- Ga2GeSe (I-42d, No. 122): DFT-PBEsol average volume per atom 23.6 Å^3/atom
- K2LiSb (Cmcm): r²SCAN+rVV10 B_0 16 GPa
- Ta4Fe2N (Fd-3m): DFT-r2SCAN magnetic moment 0.65 Bohr magnetons per atom
- Zr3InN2 (P6_3/mmc, No. 194): DFT-r2SCAN B_0 169 GPa
- SnBeSb2 (I-42d, No. 122): vdW-DF-cx average volume per atom 27.8 Å^3/atom
- RhLi (P-6m2, No. 187): DFT-PBEsol magnetic moment 0.00 Bohr magnetons per atom
- RhNi2Y6 (Immm, No. 71), (111) surface plane, NSP calculation: DFT-r2SCAN (remark: perhaps lowered by a distortion) E_surf 1.18 J/m²
- ZrCeF7 (P2_1, No. 4): r²SCAN+rVV10 (remark: the magnetic order is undecided) magnetic moment 0.11 Bohr magnetons per atom
- ZnTi6N4 (P63/mmc): DFT-r2SCAN ΔE_f -1.49 eV per atom
- Cu4ZrSc5 (P4mm, No. 99): DFT-r2SCAN ΔE_f -0.18 eV per atom
- ZnCd2O3 (Imm2, No. 44): DFT-r2SCAN ΔE_f -1.31 eV per atom
- CaSO4 (I41/a): DFT-r2SCAN magnetic moment 0.00 Bohr magnetons per atom